Crystal  Space group  Case  Functional  Result  expt.
ordered Sn0.5Si0.5  C2/c, monoclinic  non-spin-polarized  r2SCAN+rVV10  formation energy 0.0 eV/atom  -
YAl2O3N  Cmcm, orthorhombic  -  r2SCAN  formation energy -2.9 eV/atom  -
S (sulfur)  R-3, rhombohedral  -  r2SCAN+D4  density 2.26 g/cm³; energy above competing phases 44 meV/atom  density = 2.14 g/cm³ (epsilon rhombohedral (S6 rings))
SmPtGeBr7  Cmcm, orthorhombic  -  r2SCAN+rVV10  density 5.02 g/cm³; energy above competing phases 129 meV/atom  -
calcium aluminum arsenide (Ca3Al2As4)  C2/c, monoclinic  -  HSE06  calculated band gap 1.7 eV  -
Cs2BaTe2O8  Cm  -  AFQMC on cohesion (against r2SCAN)  correction by AFQMC to the cohesive energy -0.01 eV per atom  -
calcium yttrium phosphide (Ca2YP)  Immm, orthorhombic  -  r2SCAN  calculated band gap 0.0 eV  -
Mg-Hf compound MgHf  P4/nmm, tetragonal  non-spin-polarized  r2SCAN  density 7.49 g/cm³; cohesive energy 4.04 eV/atom; states at Fermi level 0.376 per eV per atom  -